DFT results

formula & space group & case & theory & remark & result \\
\hline
HfC & Fm-3m & Al migration by the vacancy mechanism, on C's site, paired with a vacancy of C & optB86b-vdW on r2SCAN geometries & not checked against measurements; activation energies built on it missed their lab check & migration barrier (in all three dimensions) 2.97 eV; top of the highest hop in which the guest moves (above the lowest guest-vacancy pair) 1.70 eV \\
trigonal Ta$_2$N & #162 & vacancy-mediated Ga diffusion, replacing tantalum, with a tantalum-site vacancy as its partner & PBEsol on r2SCAN geometries & not checked against measurements; activation energies built on it missed their lab check & migration barrier (within the (001) plane) 3.84 eV; upper bound on the migration barrier (in all three dimensions) 3.95 eV; top of the highest hop in which the guest moves (above the lowest guest-vacancy pair) 3.35 eV \\